{"compound": "LuLaP2", "space_group": "P4/mmm", "system": "P2/m-ordered, unlike-pair fraction 67%", "method": "WC", "near-Fermi-level density of states (DOS, window half-width ≈ 0.4 eV) [states/eV per atom]": 0.161}
{"compound": "V7Nb6", "space_group": "R-3m", "method": "r2SCAN", "near-Fermi-level density of states (DOS, window half-width ≈ 0.4 eV) [states/eV per atom]": 0.995}